Q: What does SCAN give for Ge$_{2}$CSi$_{3}$N$_{8}$ (No. 6) (remark: doubtful: it includes the strain energy of another functional's geometry)?
A: The energy of mixing from Ge3Si3N8 and C3Si3N8 in the Pm structure is -4.289 meV/atom.